- InGaZnO4 (amorphous, low density, 5.53 g/cm³), Ga atom (bonded to 5 O; 3.40 Å from the defect) at interstitial H (charge -1; as a hydroxyl; nearest metals Ga at 2.4 Å, Zn at 2.5 Å, Zn at 2.5 Å, Zn at 2.9 Å and Ga at 3.1 Å): DFT-r2SCAN (remark: such values missed their lab check; a learned potential made the glass; it may ionize in a larger cell; metals trap two of the electrons, and in HSE06 such forms are almost never as stable as charge +1; includes a lasting rearrangement of the glass; the sign means little, as η is near 1) quadrupole coupling C_Q of ⁷¹Ga -14.2 MHz, field-gradient asymmetry η 0.96